DFT results

At the ωB97X-D3(BJ) level, the gas-phase reaction PtCl₂(CO)₂ + PH₃ → Pt(PH₂)Cl(CO)₂ + HCl shows a reaction entropy at 298 K and 1 bar of 6.3 J/(mol K) and a zero-point contribution to the reaction enthalpy of -2.0 kJ/mol.
According to ωB97X-D3(BJ), the gas-phase ligand exchange Ru(MeCp)2 + Al(CH3)3 → Ru(MeCp)(CH3) + Al(MeCp)(CH3)2 has a reaction entropy at 298 K and 1 bar of 46.9 J/(mol K) and a zero-point contribution to the reaction enthalpy of -4.8 kJ/mol.
According to ωB97X-D3(BJ), the gas-phase protolysis VOCl3 + CH3CH(CH3)OH → VO(CH3CH(CH3)O)Cl2 + HCl has a reaction entropy at 298 K and 1 bar of -31.5 J/(mol K) and a zero-point contribution to the reaction enthalpy of -9.7 kJ/mol.
According to ωB97X-D3(BJ), the gas-phase ligand exchange Ni(acac)2 + AlH(CH3)2 → NiH(acac) + Al(acac)(CH3)2 (acac: acetylacetonate) (remark: a ground state's spin is unsure) has a reaction entropy at 298 K and 1 bar of -4.0 J/(mol K) and a zero-point contribution to the reaction enthalpy of 2.2 kJ/mol.
At the ωB97X-D3(BJ) level, the ligand swap between (COD)Pt(CH₃)₂ and SiH(CH₃)₃ in the gas phase, forming (COD)PtH(CH₃) + Si(CH₃)₄ (cod: 1,5-cyclooctadiene) shows a reaction entropy at 298 K and 1 bar of -1.9 J/(mol K) and a zero-point contribution to the reaction enthalpy of -0.8 kJ/mol.
At the ωB97X-D3(BJ) level, the vapor-phase ligand metathesis of HfH₃I with SiH₄ giving HfH₄ and SiH₃I shows a reaction entropy at 298 K and 1 bar of -1.1 J/(mol K) and a zero-point contribution to the reaction enthalpy of -3.4 kJ/mol.
According to ωB97X-D3(BJ), the gas-phase reaction Sn(CH₃O)(CH₃)₃ + CH₃OH → Sn(CH₃O)₂(CH₃)₂ + CH₄ has a reaction entropy at 298 K and 1 bar of -25.7 J/(mol K) and a zero-point contribution to the reaction enthalpy of -2.3 kJ/mol.
According to ωB97X-D3(BJ), the gas-phase reaction Hf(OH)₃F + H₂O → Hf(OH)₄ + HF has a reaction entropy at 298 K and 1 bar of 5.5 J/(mol K) and a zero-point contribution to the reaction enthalpy of -7.1 kJ/mol.
At the ωB97X-D3(BJ) level, the gas-phase insertion WH2Cp2 + SiF2 → WH(SiHF2)Cp2 shows a reaction entropy at 298 K and 1 bar of -170.1 J/(mol K) and a zero-point contribution to the reaction enthalpy of 10.4 kJ/mol.
According to ωB97X-D3(BJ), the gas-phase protolysis InH2(CH3) + H2 → InH3 + CH4 has a reaction entropy at 298 K and 1 bar of -7.9 J/(mol K) and a zero-point contribution to the reaction enthalpy of 12.7 kJ/mol.
At the ωB97X-D3(BJ) level, the gas-phase protolysis TiI4 + CH3C(O)OH → Ti(CH3C(O)O)I3 + HI shows a reaction entropy at 298 K and 1 bar of -2.8 J/(mol K) and a zero-point contribution to the reaction enthalpy of -15.4 kJ/mol.
According to ωB97X-D3(BJ), the vapor-phase ligand metathesis of NbCl₅ with GeH₄ giving NbHCl₄ and GeH₃Cl has a reaction entropy at 298 K and 1 bar of 28.6 J/(mol K) and a zero-point contribution to the reaction enthalpy of 3.5 kJ/mol.
At the ωB97X-D3(BJ) level, the gas-phase reaction AlH(CH₃)₂ + HBr → AlH(CH₃)Br + CH₄ shows a reaction entropy at 298 K and 1 bar of -9.1 J/(mol K) and a zero-point contribution to the reaction enthalpy of 12.8 kJ/mol.
At the ωB97X-D3(BJ) level, the gas-phase protolysis NbH3Cp2 + CH3OH → NbH3(CH3O)Cp + CpH shows a reaction entropy at 298 K and 1 bar of 42.5 J/(mol K) and a zero-point contribution to the reaction enthalpy of -7.7 kJ/mol.
At the ωB97X-D3(BJ) level, the gas-phase reaction WHCl₅ + H₂ → WH₂Cl₄ + HCl shows a reaction entropy at 298 K and 1 bar of 24.8 J/(mol K) and a zero-point contribution to the reaction enthalpy of 7.9 kJ/mol.
According to ωB97X-D3(BJ), the gas-phase protolysis TiCl4 + CH3C(O)OH → Ti(CH3C(O)O)Cl3 + HCl has a reaction entropy at 298 K and 1 bar of -11.6 J/(mol K) and a zero-point contribution to the reaction enthalpy of -12.9 kJ/mol.